DFT results

r2SCAN meta-GGA gives BiCmO2Cl2 (P4mm) a conduction-band effective mass of 0.34 m₀.
r2SCAN+rVV10 predicts that Cd(NO3)2·4H2O (Fdd2) has a conduction-band effective mass of 20.00 m₀.
r2SCAN meta-GGA gives KLuGe2O6 (C2/c) a conduction-band effective mass of 0.45 m₀.
r2SCAN meta-GGA predicts that SrCuO2I (Cmcm) has a conduction-band effective mass of 1.70 m₀.